Relaxed structures from a DFT study of interstitial H near the interface of Al2O3 on Al0.25Ga0.75N(0001)

They can include metastable forms and reference structures, such as a clean host or a free molecule. Learned potentials proposed many of the starting structures, and made any amorphous part.

A periodic cell (Al71Ga56H5N75O79, charge +1), relaxed in r2SCAN:
286
Lattice="11.4785 0 0 -0.4415 11.47 0 -0.3357 -0.4538 23.5157" pbc="T T T"
N 3.482 0.884 0.009
N 5.572 3.178 0.042
N 8.718 2.398 0.146
N 2.524 3.998 0.118
N 10.942 4.793 0.106
N 7.838 5.489 0.068
N 0.796 10.087 0.058
N 0.349 1.681 0.191
N 4.707 6.288 0.201
N 6.919 8.585 0.181
N 3.939 9.324 0.246
N 6.529 0.158 0.321
N 1.728 7.078 0.272
N 10.035 7.839 0.324
N 9.111 10.917 0.323
Al 5.16 1.461 0.704
Ga 2.173 2.179 0.71
Ga 10.47 3.007 0.734
Ga 7.342 3.715 0.676
Ga 2.558 10.621 0.743
Ga 4.315 4.463 0.756
Ga 1.212 5.251 0.792
Ga 9.565 5.995 0.8
Ga 6.535 6.755 0.77
Al 3.478 7.568 0.833
Ga 0.349 8.349 0.841
Al 5.657 9.819 0.833
Ga 10.953 11.337 0.793
Al 8.286 0.718 0.859
Ga 8.664 9.087 0.887
N 8.231 0.675 2.746
N 5.153 1.389 2.657
N 2.141 2.169 2.693
N 10.507 2.967 2.698
N 7.388 3.716 2.692
N 4.304 4.489 2.725
N 6.517 6.791 2.734
N 3.389 7.557 2.727
N 5.648 9.869 2.73
N 2.543 10.666 2.715
N 10.942 11.369 2.743
N 1.23 5.302 2.752
N 9.603 6.008 2.76
N 0.386 8.303 2.787
N 8.719 9.087 2.812
Al 6.479 0.155 3.213
Al 3.424 0.931 3.319
Ga 0.356 1.696 3.342
Ga 8.735 2.472 3.334
Ga 5.622 3.195 3.303
Ga 2.536 3.975 3.333
Ga 7.827 5.495 3.349
Ga 4.744 6.282 3.34
Ga 3.852 9.359 3.323
Ga 10.943 4.745 3.37
Al 1.673 7.041 3.364
Ga 10.065 7.799 3.371
Ga 6.952 8.568 3.381
Ga 0.799 10.109 3.383
Ga 9.161 10.886 3.372
H 6.833 1.275 4.947
N 6.537 0.313 5.176
N 3.365 0.897 5.247
N 0.296 1.719 5.308
N 8.773 2.459 5.315
N 5.633 3.202 5.279
N 2.538 3.979 5.292
N 10.925 4.705 5.335
N 7.806 5.541 5.309
N 4.795 6.324 5.303
N 1.666 7.04 5.267
N 10.032 7.83 5.327
N 6.99 8.581 5.345
N 3.853 9.412 5.286
N 0.83 10.116 5.335
N 9.199 10.817 5.336
Ga 2.065 2.207 5.947
Al 10.503 2.967 5.947
Ga 7.409 3.739 5.93
Ga 4.31 4.521 5.886
Ga 1.219 5.259 5.948
Ga 9.605 6.021 5.92
Al 6.53 6.801 5.906
Ga 3.423 7.58 5.912
Ga 0.343 8.321 5.935
Al 8.749 9.075 5.934
Ga 5.616 9.789 5.939
Al 2.539 10.632 5.927
Ga -0.061 -0.089 5.963
Ga 8.439 0.663 6.007
Ga 5.039 1.484 5.965
N 4.271 4.502 7.826
N 6.536 6.818 7.791
N 8.758 9.101 7.826
N 5.593 9.897 7.847
N 2.568 10.613 7.824
N -0.054 -0.05 7.92
N 8.298 0.704 7.914
N 5.148 1.452 7.875
N 2.054 2.233 7.923
N 10.496 2.906 7.858
N 7.438 3.701 7.876
N 1.253 5.231 7.922
N 9.618 6.013 7.861
N 3.437 7.635 7.86
N 0.349 8.317 7.882
Ga 4.76 6.307 8.416
Ga 6.502 0.207 8.517
Ga 3.376 0.923 8.537
Al 8.755 2.463 8.485
Ga 5.627 3.253 8.456
Al 2.572 3.976 8.483
Ga 10.91 4.724 8.511
Ga 7.843 5.531 8.475
Ga 1.681 7.057 8.509
Ga 10.063 7.789 8.514
Ga 6.975 8.62 8.452
Al 3.852 9.386 8.477
Ga 0.809 10.092 8.545
Ga 9.214 10.871 8.533
Al 0.328 1.693 8.553
N 4.77 6.284 10.331
N 8.778 2.47 10.36
N 5.605 3.276 10.383
N 2.656 3.984 10.39
N 7.813 5.541 10.419
N 6.938 8.705 10.375
N 3.861 9.421 10.366
N 6.46 0.211 10.464
N 3.364 0.894 10.493
N 0.303 1.685 10.497
N 10.879 4.699 10.479
N 1.697 7.035 10.478
N 10.063 7.762 10.456
N 0.853 10.047 10.505
N 9.218 10.884 10.464
Ga 7.407 3.722 10.932
Ga 1.238 5.206 10.895
Ga 5.122 1.521 11.043
Al 4.383 4.569 10.994
Ga 6.503 6.867 10.967
Ga 3.498 7.602 10.98
Ga 8.75 9.106 11.017
Al 5.597 9.913 11.002
Ga 8.281 0.687 11.08
Ga 2.082 2.238 11.081
Al 10.462 2.934 11.059
Al 2.554 10.6 11.123
Ga -0.054 -0.18 11.201
Ga 9.543 6.012 11.184
Ga 0.342 8.259 11.154
H 8.296 0.676 12.612
O 4.75 4.771 12.748
O 1.173 4.998 12.721
O 6.605 7.349 12.727
O 5.339 9.912 12.736
O 7.34 3.366 12.757
O 3.879 7.481 12.778
O 9.072 8.956 12.831
O 4.734 2.03 12.853
O 10.409 2.981 12.878
O 2.592 10.78 12.912
O 1.87 2.433 12.993
O 9.007 6.103 13.009
O 0.238 7.876 13.048
O -0.241 10.727 12.995
Al 5.694 3.393 13.635
Al 8.162 7.642 13.569
Al 0.512 3.58 13.682
Al 5.327 8.295 13.705
Al 8.764 2.85 13.759
Al 3.993 6.035 13.806
Al 0.844 6.378 13.79
Al 4.167 10.739 13.843
Al 3.317 2.175 13.995
Al 10.579 9.188 13.962
Al 1.145 11.156 14.195
O 8.694 1.277 14.624
O -0.355 5.339 14.592
O 2.412 6.174 14.658
O 5.553 0.404 14.821
O 4.147 3.552 14.84
Al 9.342 5.698 14.801
O 6.97 8.562 14.76
O 5.109 6.775 14.919
O 4.246 9.306 14.87
O 3.105 0.688 14.994
O 9.613 7.596 14.987
O 0.445 0.801 15.068
O 6.692 2.914 15.089
O 9.035 3.948 15.063
O 0.751 9.645 15.122
O 9.478 10.191 15.125
Al 10.171 0.445 15.266
Al 7.051 1.088 15.444
O 0.873 3.355 15.41
O 7.53 5.852 15.519
Al 8.004 9.547 15.853
Al 6.515 7.233 16.016
Al 7.502 4.14 16.185
Al -0.108 4.742 16.337
Al 4.519 0.759 16.359
Al 2.358 6.358 16.427
O 7.27 11.015 16.421
Al 0.557 1.931 16.559
Al 4.349 3.872 16.585
Al 4.034 9.034 16.561
O 2.52 8.105 16.741
O 10.312 1.284 16.787
O 9.752 5.69 16.818
Al 0.993 9.114 16.776
O 0.738 6.155 16.87
Al 9.655 7.472 16.909
O 6.151 1.348 17.044
O 7.993 8.167 16.983
O 3.814 2.274 17.123
O 5.93 4.433 17.224
O 5.314 7.948 17.225
O 3.266 5.119 17.295
O 10.809 8.781 17.3
O 3.954 10.666 17.301
O -0.205 3.414 17.556
O 8.486 3.706 17.672
Al 7.159 0.297 17.943
O 1.518 1.33 17.999
Al 9.608 2.388 17.957
O 1.571 9.811 18.364
Al 9.077 5.25 18.559
O 8.483 1.114 18.662
Al 3.254 2.232 18.799
O 9.725 7.115 18.865
Al 5.066 7.581 18.944
Al 5.886 4.547 19.043
Al 10.273 9.21 18.972
Al 1.517 -0.084 19.102
O 5.898 10.709 19.095
O 2.102 3.593 19.215
Al 2.921 5.223 19.242
O 8.678 10.021 19.215
Al 4.082 10.573 19.215
O -0.635 10.924 19.177
Al 0.276 3.361 19.338
O 4.645 5.919 19.311
O 3.743 8.731 19.271
O 1.682 6.563 19.356
O 3.397 0.529 19.476
O 10.556 2.062 19.485
O 4.785 3.19 19.521
O 10.637 4.84 19.509
Al 1.943 8.367 19.521
Al 9.845 0.392 19.564
O 7.521 5.125 19.573
Al -0.183 6.576 19.693
Al 7.102 9.602 19.721
O 6.495 8.007 19.805
O 0.115 8.432 19.951
O 1.575 -0.346 21.019
O 6.699 1.979 21.222
O 0.539 3.517 21.222
O 3.032 5.041 21.175
O 3.981 10.53 21.195
O 9.288 0.524 21.293
O 2.04 8.583 21.344
O 3.401 2.204 21.432
Al 5.215 2.848 21.395
O 5.785 4.67 21.424
Al 3.176 0.377 21.536
O 8.921 3.761 21.468
Al 7.58 5.04 21.502
O 10.819 6.289 21.461
O 7.222 9.672 21.497
O 8.013 6.834 21.605
O 4.818 7.553 21.598
O 10.013 9.19 21.62
Al 0.465 9.512 21.617
Al 2.231 3.553 21.746
Al 10.582 4.463 21.694
Al 6.619 7.984 21.744
Al 8.323 2.032 21.757
Al 4.461 5.808 21.843
Al 3.663 8.917 21.89
Al 9.623 7.453 22.01
Al 8.739 10.388 22.016
H 0.008 1.205 22.684
H 6.221 -0.314 22.809
H 1.356 6.646 22.767

A periodic cell (Al71Ga56H5N75O79, charge +1), relaxed in r2SCAN:
286
Lattice="11.4785 0 0 -0.4415 11.47 0 -0.3357 -0.4538 23.5157" pbc="T T T"
N 3.48 0.884 0.011
N 5.553 3.171 0.098
N 2.518 3.999 0.116
N 10.942 4.797 0.1
N 7.833 5.493 0.1
N 0.793 10.091 0.057
N 0.348 1.682 0.189
N 8.711 2.406 0.159
N 4.703 6.293 0.201
N 6.916 8.592 0.183
N 6.529 0.162 0.312
N 1.729 7.082 0.273
N 10.033 7.843 0.321
N 3.943 9.33 0.251
N 9.108 10.923 0.324
Ga 7.321 3.711 0.513
Al 5.158 1.437 0.722
Ga 2.175 2.178 0.717
Ga 10.483 3.014 0.736
Ga 4.296 4.479 0.761
Ga 1.212 5.258 0.794
Ga 9.578 6.003 0.801
Ga 6.521 6.773 0.779
Al 3.477 7.578 0.842
Ga 0.349 8.354 0.845
Ga 2.555 10.619 0.752
Ga 10.951 11.337 0.801
Al 8.274 0.71 0.873
Ga 8.661 9.091 0.895
Al 5.657 9.834 0.856
N 5.149 1.363 2.667
N 2.156 2.168 2.696
N 10.539 2.97 2.692
N 4.279 4.508 2.721
N 6.507 6.818 2.734
N 3.393 7.559 2.731
N 5.653 9.898 2.744
N 2.541 10.659 2.716
N 10.944 11.37 2.746
N 8.238 0.67 2.753
N 1.225 5.309 2.75
N 9.631 6.028 2.756
N 0.394 8.309 2.787
N 8.72 9.085 2.813
N 7.409 3.729 2.854
Al 3.419 0.909 3.341
Ga 5.476 3.146 3.296
Ga 2.513 3.981 3.348
Ga 3.861 9.363 3.35
Al 6.499 0.177 3.35
Ga 0.381 1.688 3.357
Ga 8.831 2.396 3.361
Ga 10.95 4.75 3.39
Ga 7.867 5.627 3.363
Ga 4.741 6.293 3.365
Al 1.678 7.047 3.375
Ga 10.082 7.823 3.386
Ga 6.943 8.6 3.412
Ga 0.804 10.112 3.398
Ga 9.168 10.875 3.396
H 7.274 3.698 3.871
N 6.522 0.179 5.244
N 3.404 0.895 5.254
N 0.313 1.721 5.311
N 8.789 2.473 5.317
N 5.646 3.214 5.261
N 2.541 3.976 5.296
N 10.926 4.704 5.343
N 7.813 5.548 5.315
N 4.795 6.315 5.314
N 1.663 7.035 5.272
N 10.035 7.839 5.334
N 3.838 9.387 5.299
N 0.824 10.126 5.342
N 9.171 10.837 5.345
N 6.988 8.563 5.358
Ga 8.285 0.673 5.94
Ga 5.175 1.425 5.91
Ga 4.317 4.509 5.896
Ga 9.613 6.029 5.935
Al 6.528 6.811 5.922
Ga 3.425 7.582 5.922
Ga 0.349 8.327 5.944
Al 8.735 9.085 5.939
Ga 5.629 9.867 5.924
Al 2.55 10.629 5.931
Ga 11.39 -0.084 5.968
Ga 2.098 2.19 5.953
Al 10.512 2.957 5.962
Ga 7.423 3.735 5.975
Ga 1.223 5.257 5.959
N 4.274 4.494 7.832
N 6.537 6.807 7.803
N 8.756 9.097 7.83
N 2.57 10.606 7.828
N -0.056 -0.051 7.922
N 8.288 0.705 7.891
N 5.164 1.446 7.854
N 2.061 2.227 7.925
N 10.502 2.903 7.866
N 7.443 3.699 7.893
N 1.254 5.225 7.929
N 9.621 6.011 7.87
N 3.434 7.622 7.87
N 0.35 8.315 7.889
N 5.587 9.875 7.867
Ga 4.76 6.3 8.421
Ga 6.505 0.191 8.511
Ga 3.398 0.92 8.517
Al 8.758 2.442 8.481
Ga 5.624 3.233 8.455
Al 2.575 3.969 8.485
Ga 10.912 4.719 8.517
Ga 7.845 5.532 8.486
Ga 1.681 7.053 8.515
Ga 10.062 7.795 8.516
Ga 6.965 8.619 8.45
Al 3.858 9.377 8.479
Ga 0.811 10.095 8.543
Ga 9.199 10.882 8.511
Al 0.335 1.687 8.551
N 4.77 6.279 10.337
N 8.783 2.464 10.36
N 5.608 3.27 10.384
N 2.658 3.979 10.393
N 7.816 5.536 10.427
N 6.941 8.696 10.381
N 3.858 9.414 10.372
N 6.464 0.204 10.469
N 3.372 0.89 10.484
N 0.308 1.681 10.497
N 10.881 4.696 10.485
N 1.696 7.029 10.486
N 10.065 7.76 10.459
N 0.853 10.046 10.506
N 9.217 10.883 10.454
Ga 7.411 3.714 10.926
Ga 1.241 5.2 10.897
Ga 5.128 1.512 11.037
Al 4.387 4.563 10.992
Ga 6.504 6.863 10.968
Ga 3.497 7.597 10.981
Ga 8.75 9.107 11.009
Al 5.598 9.905 10.996
Ga 8.283 0.681 11.077
Ga 2.089 2.229 11.071
Al 10.465 2.929 11.055
Al 2.556 10.598 11.117
Ga -0.057 -0.184 11.192
Ga 9.546 6.01 11.181
Ga 0.343 8.258 11.151
H 8.31 0.682 12.611
O 4.753 4.768 12.747
O 1.174 4.992 12.726
O 6.601 7.337 12.733
O 5.341 9.9 12.734
O 7.347 3.365 12.757
O 3.874 7.473 12.784
O 9.07 8.959 12.83
O 4.741 2.025 12.852
O 10.417 2.976 12.878
O 2.594 10.784 12.911
O 1.874 2.423 12.991
O 9.01 6.107 13.01
O -0.243 10.73 12.996
O 0.238 7.878 13.051
Al 5.698 3.391 13.624
Al 8.159 7.644 13.562
Al 0.523 3.565 13.674
Al 5.323 8.285 13.7
Al 8.773 2.848 13.752
Al 3.991 6.025 13.808
Al 0.844 6.377 13.786
Al 4.172 10.73 13.833
Al 3.324 2.169 13.986
Al 10.577 9.192 13.952
Al 1.146 11.158 14.19
O 8.697 1.282 14.632
O -0.355 5.356 14.603
O 2.408 6.171 14.663
O 5.553 0.395 14.816
O 4.141 3.554 14.831
Al 9.343 5.702 14.792
O 6.967 8.559 14.76
O 5.104 6.767 14.925
O 4.243 9.301 14.868
O 3.103 0.692 14.997
O 9.608 7.599 14.989
O 0.444 0.802 15.07
O 6.687 2.913 15.087
O 9.037 3.95 15.058
O 0.757 9.652 15.125
O 9.479 10.19 15.126
Al 10.171 0.442 15.267
Al 7.049 1.088 15.437
O 0.865 3.356 15.41
O 7.534 5.854 15.52
Al 8.003 9.546 15.848
Al 6.513 7.231 16.012
Al 7.505 4.14 16.171
Al 4.517 0.753 16.347
Al -0.111 4.742 16.334
Al 2.355 6.354 16.429
O 7.271 11.014 16.418
Al 0.552 1.931 16.554
Al 4.346 3.872 16.569
Al 4.032 9.03 16.557
O 2.517 8.102 16.747
O 10.313 1.273 16.796
O 9.752 5.693 16.824
Al 0.995 9.12 16.776
O 0.743 6.137 16.9
Al 9.651 7.477 16.901
O 6.148 1.345 17.04
O 7.991 8.171 16.987
O 3.812 2.274 17.108
O 5.928 4.436 17.204
O 5.314 7.949 17.225
O 3.269 5.116 17.297
O 10.813 8.778 17.303
O 3.951 10.664 17.299
O -0.213 3.411 17.555
O 8.482 3.706 17.668
Al 7.157 0.294 17.935
O 1.521 1.336 18.005
Al 9.603 2.387 17.954
O 1.573 9.814 18.367
Al 9.08 5.253 18.547
O 8.474 1.117 18.666
Al 3.219 2.22 18.765
O 9.723 7.119 18.872
Al 5.066 7.584 18.944
Al 5.883 4.555 19.008
Al 10.273 9.207 18.973
Al 1.516 -0.085 19.108
O 5.897 10.71 19.094
O 2.098 3.593 19.213
Al 2.921 5.222 19.237
O 8.678 10.025 19.214
Al 4.08 10.574 19.21
O -0.635 10.924 19.178
Al 0.27 3.362 19.336
O 4.649 5.919 19.309
O 3.744 8.733 19.272
O 1.686 6.564 19.367
O 3.396 0.535 19.476
O 10.548 2.062 19.488
O 4.788 3.194 19.5
O 10.632 4.84 19.513
Al 1.946 8.368 19.524
Al 9.841 0.388 19.557
O 7.514 5.127 19.561
Al -0.181 6.578 19.69
Al 7.102 9.601 19.717
O 6.497 8.005 19.808
O 0.118 8.434 19.953
O 1.576 -0.34 21.021
O 0.538 3.517 21.22
O 3.038 5.034 21.171
O 3.982 10.535 21.194
O 9.286 0.525 21.293
O 6.697 2.007 21.256
Al 5.196 2.859 21.325
O 2.043 8.589 21.347
O 3.415 2.21 21.438
O 5.783 4.666 21.438
Al 3.18 0.378 21.541
O 8.915 3.767 21.47
Al 7.576 5.047 21.465
O 10.817 6.292 21.459
O 7.223 9.674 21.494
O 8.006 6.827 21.613
O 4.816 7.556 21.598
O 10.01 9.192 21.617
Al 0.467 9.515 21.62
Al 8.337 2.03 21.745
Al 2.23 3.553 21.746
Al 10.584 4.469 21.688
Al 6.615 7.99 21.749
Al 4.458 5.813 21.844
Al 3.666 8.924 21.897
Al 9.621 7.456 22.007
Al 8.738 10.388 22.019
H 0.014 1.202 22.683
H 6.219 -0.314 22.801
H 1.359 6.653 22.767

A periodic cell (Al71Ga56H5N75O79, charge +1), relaxed in r2SCAN:
286
Lattice="11.4785 0 0 -0.4415 11.47 0 -0.3357 -0.4538 23.5157" pbc="T T T"
N 3.492 0.885 0.011
N 5.575 3.179 0.052
N 2.526 4 0.115
N 10.944 4.795 0.103
N 7.837 5.493 0.074
N 0.8 10.088 0.056
N 0.357 1.679 0.186
N 8.721 2.398 0.153
N 4.706 6.292 0.198
N 6.917 8.593 0.182
N 3.945 9.328 0.249
N 6.533 0.163 0.31
N 1.731 7.081 0.27
N 10.038 7.839 0.323
N 9.113 10.917 0.323
Al 5.173 1.457 0.716
Ga 2.184 2.177 0.706
Ga 10.481 3.005 0.727
Ga 7.345 3.718 0.674
Ga 2.563 10.622 0.747
Ga 4.315 4.468 0.753
Ga 1.214 5.255 0.787
Ga 9.568 5.997 0.797
Ga 6.531 6.766 0.768
Al 3.481 7.575 0.833
Ga 0.351 8.351 0.84
Al 5.661 9.837 0.848
Ga 10.957 11.335 0.79
Al 8.282 0.711 0.865
Ga 8.665 9.087 0.886
N 5.172 1.395 2.672
N 2.158 2.166 2.687
N 10.522 2.962 2.692
N 7.394 3.723 2.708
N 4.303 4.497 2.722
N 1.228 5.304 2.747
N 6.51 6.805 2.732
N 3.389 7.562 2.726
N 5.655 9.898 2.739
N 2.549 10.668 2.715
N 10.951 11.365 2.738
N 8.242 0.675 2.751
N 9.603 6.006 2.763
N 0.387 8.303 2.786
N 8.722 9.083 2.807
Al 6.503 0.186 3.327
Al 3.444 0.928 3.325
Ga 0.378 1.686 3.332
Ga 8.742 2.466 3.293
Ga 5.62 3.197 3.286
Ga 2.532 3.974 3.318
Ga 7.821 5.512 3.325
Ga 4.74 6.29 3.337
Ga 3.864 9.366 3.334
Ga 10.944 4.74 3.363
Al 1.674 7.043 3.362
Ga 10.066 7.801 3.37
Ga 6.947 8.589 3.386
Ga 0.809 10.109 3.384
Ga 9.172 10.878 3.372
N 6.53 0.191 5.235
N 3.426 0.889 5.248
N 0.371 1.687 5.296
N 8.974 2.292 5.258
N 5.561 3.229 5.262
N 2.498 3.973 5.28
N 10.912 4.689 5.333
N 7.784 5.614 5.297
N 4.784 6.324 5.308
N 1.659 7.031 5.265
N 10.034 7.814 5.328
N 6.986 8.6 5.344
N 3.839 9.389 5.291
N 0.834 10.112 5.334
N 9.204 10.792 5.329
Ga 8.305 0.564 5.931
Ga 5.178 1.42 5.911
Ga 2.128 2.175 5.943
H 8.408 2.885 5.853
Ga 4.217 4.542 5.885
Ga 1.201 5.265 5.947
Ga 9.61 6.016 5.928
Al 6.497 6.891 5.904
Ga 3.412 7.594 5.913
Ga 0.344 8.321 5.931
Al 8.746 9.063 5.926
Ga 5.619 9.883 5.911
Al 2.552 10.628 5.92
Ga -0.071 -0.102 5.956
Al 10.631 2.929 5.951
Ga 7.017 4.087 6.04
N 10.504 2.901 7.847
N 4.261 4.5 7.826
N 6.528 6.814 7.79
N 8.753 9.095 7.822
N 2.567 10.607 7.821
N -0.056 -0.053 7.914
N 8.286 0.704 7.874
N 5.16 1.445 7.855
N 2.061 2.227 7.92
N 7.417 3.719 7.854
N 1.246 5.227 7.921
N 9.615 6.009 7.864
N 3.428 7.627 7.865
N 0.346 8.314 7.88
N 5.583 9.882 7.859
Ga 4.75 6.308 8.421
Ga 6.962 8.631 8.448
Ga 6.502 0.192 8.511
Ga 3.391 0.916 8.52
Al 8.755 2.445 8.452
Ga 5.588 3.223 8.474
Al 2.561 3.97 8.486
Ga 10.907 4.72 8.514
Ga 7.849 5.562 8.502
Ga 1.676 7.055 8.511
Ga 10.062 7.797 8.513
Al 3.854 9.381 8.475
Ga 0.81 10.091 8.539
Ga 9.203 10.878 8.507
Al 0.336 1.68 8.55
N 8.771 2.477 10.327
N 4.766 6.281 10.334
N 5.6 3.273 10.387
N 2.652 3.981 10.39
N 7.809 5.541 10.428
N 6.936 8.7 10.377
N 3.855 9.417 10.368
N 9.212 10.885 10.447
N 6.462 0.209 10.468
N 3.366 0.891 10.485
N 0.3 1.683 10.492
N 10.874 4.698 10.478
N 1.692 7.032 10.479
N 10.06 7.76 10.455
N 0.849 10.046 10.501
Ga 7.404 3.718 10.929
Ga 1.235 5.204 10.896
Ga 5.12 1.511 11.047
Al 10.456 2.932 11.048
Al 4.377 4.568 10.998
Ga 6.496 6.87 10.973
Ga 3.492 7.602 10.982
Ga 8.746 9.108 11.011
Al 5.593 9.91 10.999
Ga 8.281 0.69 11.064
Ga 2.081 2.231 11.077
Al 2.551 10.599 11.118
Ga -0.061 -0.185 11.193
Ga 9.544 6.013 11.189
Ga 0.339 8.259 11.153
H 8.33 0.717 12.595
O 4.748 4.77 12.749
O 1.169 4.996 12.72
O 6.602 7.345 12.732
O 5.337 9.909 12.736
O 7.337 3.362 12.752
O 3.877 7.479 12.779
O 9.069 8.957 12.827
O 4.73 2.03 12.852
O 10.402 2.979 12.868
O 2.59 10.782 12.909
O 1.866 2.43 12.989
O 9.005 6.103 13.009
O 0.235 7.874 13.046
O -0.246 10.726 12.99
Al 5.69 3.391 13.635
Al 8.161 7.644 13.569
Al 0.507 3.576 13.677
Al 5.324 8.293 13.707
Al 8.76 2.845 13.755
Al 3.991 6.033 13.808
Al 0.841 6.376 13.79
Al 4.164 10.737 13.841
Al 3.312 2.174 13.994
Al 10.576 9.188 13.959
Al 1.141 11.156 14.191
O 8.69 1.274 14.623
O -0.359 5.338 14.591
O 2.409 6.172 14.657
O 5.548 0.403 14.818
O 4.144 3.551 14.839
Al 9.339 5.697 14.801
O 6.968 8.561 14.76
O 5.106 6.774 14.921
O 4.243 9.305 14.87
O 3.1 0.689 14.994
O 9.61 7.596 14.985
O 0.44 0.8 15.063
O 6.69 2.912 15.085
O 9.032 3.946 15.058
O 0.748 9.646 15.119
O 9.476 10.19 15.123
Al 10.168 0.443 15.265
Al 7.048 1.085 15.443
O 0.87 3.352 15.405
O 7.528 5.85 15.517
Al 8.002 9.546 15.854
Al 6.514 7.231 16.016
Al 7.501 4.138 16.182
Al -0.11 4.741 16.334
Al 4.516 0.758 16.358
Al 2.356 6.358 16.427
O 7.268 11.014 16.42
Al 0.555 1.929 16.556
Al 4.347 3.872 16.583
Al 4.033 9.033 16.562
O 2.517 8.106 16.738
O 10.31 1.283 16.786
O 9.75 5.689 16.814
Al 0.992 9.117 16.774
O 0.735 6.154 16.869
Al 9.655 7.472 16.909
O 6.15 1.347 17.042
O 7.992 8.165 16.983
O 3.813 2.274 17.122
O 5.929 4.431 17.221
O 5.314 7.948 17.224
O 3.265 5.12 17.294
O 10.808 8.782 17.299
O 3.953 10.666 17.3
O -0.205 3.413 17.553
O 8.486 3.705 17.669
Al 7.158 0.298 17.942
O 1.516 1.329 17.997
Al 9.607 2.387 17.955
O 1.57 9.812 18.362
Al 9.077 5.249 18.557
O 8.482 1.114 18.661
Al 3.258 2.233 18.8
O 9.725 7.112 18.862
Al 5.067 7.581 18.944
Al 5.887 4.547 19.041
Al 10.276 9.214 18.972
Al 1.519 -0.082 19.102
O 5.898 10.709 19.093
O 2.104 3.592 19.214
Al 2.921 5.223 19.241
O 8.679 10.022 19.21
Al 4.083 10.573 19.215
O -0.634 10.926 19.181
Al 0.277 3.36 19.336
O 4.646 5.918 19.309
O 3.743 8.732 19.265
O 1.682 6.564 19.353
O 3.398 0.531 19.474
O 10.555 2.062 19.484
O 4.788 3.189 19.521
O 10.637 4.838 19.507
Al 1.944 8.368 19.52
Al 9.844 0.393 19.564
O 7.521 5.125 19.572
Al -0.182 6.576 19.691
Al 7.104 9.602 19.719
O 6.497 8.007 19.804
O 0.117 8.432 19.95
O 1.58 -0.344 21.02
O 6.7 1.981 21.227
O 0.54 3.517 21.22
O 3.033 5.042 21.173
O 3.983 10.53 21.192
O 9.289 0.525 21.293
O 2.044 8.584 21.343
O 3.405 2.206 21.433
Al 5.216 2.85 21.396
O 5.785 4.67 21.426
Al 3.181 0.377 21.54
O 8.92 3.762 21.471
Al 7.58 5.042 21.501
O 10.819 6.289 21.458
O 7.226 9.673 21.493
O 8.012 6.835 21.607
O 4.818 7.556 21.595
O 10.015 9.192 21.619
Al 0.469 9.514 21.618
Al 2.232 3.554 21.744
Al 10.583 4.463 21.69
Al 6.619 7.988 21.746
Al 8.324 2.032 21.762
Al 4.461 5.811 21.841
Al 3.666 8.92 21.895
Al 9.623 7.455 22.008
Al 8.741 10.389 22.017
H 0.019 1.201 22.679
H 6.223 -0.307 22.799
H 1.361 6.651 22.765
